compound; case; method; ⁶⁹Ga quadrupole coupling constant [MHz]; net unpaired spin inside the atomic Voronoi polyhedron [electrons]
hexagonal gallium nitride; complex of Al substituting for Ga and a N self-interstitial (Al_Ga–N_i), charge +2, spin 1/2, about C1 symmetry, nucleus: Ga with 4 N at 1.89 to 2.06 Å, 2.84 Å from the atom with the most spin; PBEsol on HSE06 geometries; 61.9; 0.044